Calculations on Ge$_2$SiO$_6$ [C2] with HSE yield a calculated smallest direct band-gap energy E$_g$,dir of 6.15 eV.